First-principles data

According to r2SCAN meta-GGA, F at the asymmetric 104° grain boundary (2 -3 5)/(-1 0 -1) in MnP-type NiSi (lowest-energy decoration found, 3.16 solute atoms per nm²) (remark: not checked against measurements; the solute changed the boundary's structure; may depend on the cell's size) has a segregation energy averaged over the solute atoms (from the most favourable site in bulk NiSi, negative for binding) of -3.19 eV.